First-principles data

PBEsol on r²SCAN geometries predicts that dissolved Ru in WSi2 (I4/mmm) (rich limits set by the pure elements or spontaneous vacancies, ignoring other compounds) (remark: not checked against measurements; may not be converged with the cell's size; this route is in doubt) has an equilibrium activation energy for diffusion by the interstitial mechanism, relative to its most stable site (W-rich limit) of 7.74 eV and an equilibrium activation energy for diffusion by the interstitial mechanism, relative to its most stable site (Si-rich limit) of 9.08 eV. optB86b-vdW on r²SCAN geometries gives W solute in NiSi (nickel monosilicide) (Pnma) (rich limits from the elemental reference phases or the onset of spontaneous vacancy formation, neglecting secondary compound phases) (remark: not checked against measurements) an equilibrium activation energy for diffusion by the interstitial mechanism, relative to its most stable site (Ni-rich limit) of 3.62 eV and an equilibrium activation energy for diffusion by the interstitial mechanism, relative to its most stable site (Si-rich limit) of 4.60 eV.